Sn8CuPd (C222) was studied in PET-OMat-S (machine-learned potential), where its bulk modulus equals 47 GPa. Within PET-MAD-S 1.6+D3(BJ) (machine-learned potential), WSSe (P-3m1) is found to have a bulk modulus of 54 GPa. Within SevenNet-0 (machine-learned potential), Hf3CaBa2O9 (P-3m1) is found to have a bulk modulus of 165 GPa. As measured, CoSi2 (Fm-3m) has a bulk modulus of 158 GPa (298 K, 660 A film on Si(100), from fitted C11 and C12, Brillouin scattering). Within LDA, CaF2-type CoSi2 is found to have a bulk modulus of 203 GPa. Within MACE-MPA-0 (machine-learned potential), In6PAs4Sb (R3) is found to have a bulk modulus of 51 GPa. Ge8SiC (Imm2) was studied in PET-OMat-S (machine-learned potential), where its bulk modulus equals 70 GPa. Mg3Cd2Se2Te3 (Cm) was studied in SevenNet-l3i5 (machine-learned potential), where its bulk modulus equals 35 GPa. Within SevenNet-0 (machine-learned potential), Zn6Se5Te (P3m1) is found to have a bulk modulus of 54 GPa.